Simulation summary

r²SCAN run on CaTlH in P4/nmm finished: R at λ = 450 nm = 61 %, R at λ = 550 nm = 60 %, R at λ = 633 nm = 55 %, R at λ = 650 nm = 55 %
r²SCAN run on Ta3Sb2S6 in P6_3/mcm finished: R at λ = 450 nm = 34 %, R at λ = 550 nm = 37 %, R at λ = 633 nm = 39 %, R at λ = 650 nm = 39 %
r²SCAN run on La3Au2Zn in Cmmm finished: R at λ = 450 nm = 53 %, R at λ = 550 nm = 65 %, R at λ = 633 nm = 60 %, R at λ = 650 nm = 59 %
r²SCAN run on CaNi2Ga2 in P4/nmm finished: R at λ = 450 nm = 54 %, R at λ = 550 nm = 63 %, R at λ = 633 nm = 66 %, R at λ = 650 nm = 66 %